DFT results

DyOsB2 [Pnma, #62] by DFT (r2SCAN) => elastic stiffness constant C44 174 GPa, elastic stiffness constant C55 151 GPa, elastic stiffness constant C66 108 GPa
C16H14CaN2O4 [C2/c, #15] by r2SCAN+rVV10 => elastic stiffness constant C11 25.5 GPa, elastic stiffness constant C12 10.9 GPa, elastic stiffness constant C13 7.0 GPa, elastic stiffness constant C22 39.5 GPa, elastic stiffness constant C23 17.3 GPa, elastic stiffness constant C33 36.5 GPa
BaCuMg2S4 [Cmcm] by DFT (r2SCAN) => elastic stiffness constant C11 114 GPa, elastic stiffness constant C12 55.3 GPa, elastic stiffness constant C13 33.7 GPa, elastic stiffness constant C22 101 GPa, elastic stiffness constant C23 51.8 GPa, elastic stiffness constant C33 85.1 GPa
Ca3AuGa2 [Cmmm, #65] by DFT (r2SCAN) (remark: elastically unstable) => elastic stiffness constant C44 35.4 GPa, elastic stiffness constant C55 40.7 GPa, elastic stiffness constant C66 -6.1 GPa
C25H35NO4 [P1] by r2SCAN+rVV10 => elastic stiffness constant C45 -0.3 GPa, elastic stiffness constant C46 0.2 GPa, elastic stiffness constant C56 -0.1 GPa
MnCuZn6 [P4/mmm] by DFT (r2SCAN) => elastic stiffness constant C11 165 GPa, elastic stiffness constant C12 50.6 GPa, elastic stiffness constant C13 100 GPa, elastic stiffness constant C33 121 GPa, elastic stiffness constant C44 68.9 GPa, elastic stiffness constant C66 41.5 GPa
La2MgNbO6 [R-3, #148] by DFT (r2SCAN) => elastic stiffness constant C11 292 GPa, elastic stiffness constant C12 130 GPa, elastic stiffness constant C13 88.9 GPa, elastic stiffness constant C33 251 GPa, elastic stiffness constant C44 56.2 GPa, elastic stiffness constant C14 1.2 GPa
barium monoferrite (BaFe2S4) by DFT (r2SCAN) => elastic stiffness constant C11 52.7 GPa, elastic stiffness constant C12 27.1 GPa, elastic stiffness constant C13 8.9 GPa, elastic stiffness constant C33 80.8 GPa, elastic stiffness constant C44 13.5 GPa, elastic stiffness constant C66 21.9 GPa
YScFe2Ge2C [Cm] by DFT (r2SCAN) => elastic stiffness constant C46 2.3 GPa
Sc3MoMn8 [P1] by DFT (r2SCAN) => elastic stiffness constant C11 168 GPa, elastic stiffness constant C12 29.7 GPa, elastic stiffness constant C13 31.2 GPa, elastic stiffness constant C22 157 GPa, elastic stiffness constant C23 20.6 GPa, elastic stiffness constant C33 160 GPa
Cu2FeAlO4 [P-3m1, #164] by r2SCAN+U => elastic stiffness constant C11 256 GPa, elastic stiffness constant C12 83.2 GPa, elastic stiffness constant C13 110 GPa, elastic stiffness constant C33 535 GPa, elastic stiffness constant C44 32.7 GPa, elastic stiffness constant C14 -2.6 GPa
Mg2CoSi2 [C2/m] by DFT (r2SCAN) => elastic stiffness constant C11 174 GPa, elastic stiffness constant C12 53.7 GPa, elastic stiffness constant C13 63.1 GPa, elastic stiffness constant C22 198 GPa, elastic stiffness constant C23 55.0 GPa, elastic stiffness constant C33 188 GPa
Sr5In [C2/m, #12] by DFT (r2SCAN) => elastic stiffness constant C11 30.7 GPa, elastic stiffness constant C12 7.4 GPa, elastic stiffness constant C13 5.5 GPa, elastic stiffness constant C22 34.0 GPa, elastic stiffness constant C23 9.5 GPa, elastic stiffness constant C33 24.3 GPa
Zr2NbGe6 [C222] by DFT (r2SCAN) => elastic stiffness constant C44 84.8 GPa, elastic stiffness constant C55 91.3 GPa, elastic stiffness constant C66 106 GPa
BaZn2Al [Cmcm] by DFT (r2SCAN) (remark: elastically unstable) => elastic stiffness constant C44 -2.7 GPa, elastic stiffness constant C55 31.2 GPa, elastic stiffness constant C66 7.7 GPa
Hf2NiSi [P21/m, #11] by DFT (r2SCAN) => elastic stiffness constant C44 117 GPa, elastic stiffness constant C55 83.7 GPa, elastic stiffness constant C66 105 GPa, elastic stiffness constant C15 -2.3 GPa, elastic stiffness constant C25 12.5 GPa, elastic stiffness constant C35 -21.7 GPa